{"formula": "ordered In0.5Ga0.5S", "case": "atomically thin sheet, uniaxial strain of +3% in the sheet plane, transverse to the shortest primitive vector, no Poisson relaxation", "xc": "PBEsol", "E_strain [meV atom⁻¹]": 5.232, "uniaxial stress (tension positive) [N/m]": 1.937}
{"formula": "ordered GaP0.4As0.6", "sg": "I-4m2", "case": "under biaxial strain of -2.4% in the (001) plane", "xc": "GFN1-xTB (tight binding)", "E_strain [meV atom⁻¹]": 8.367, "half-trace of the in-plane stress tensor (compression negative) [GPa]": -2.479}
{"formula": "NiPtCoFe", "sg": "Pmmm", "case": "+2% strain applied along the [010] axis", "xc": "EAM (force field)", "E_strain [meV atom⁻¹]": 1.066, "uniaxial normal stress (compression negative) [GPa]": 1.530}
{"formula": "GaB2N3", "sg": "Imm2", "case": "under biaxial strain of -1.6% in the (001) plane", "xc": "PET-OMAD-S (machine-learned potential)", "E_strain [meV atom⁻¹]": 6.829, "half-trace of the in-plane stress tensor (compression negative) [GPa]": -9.471}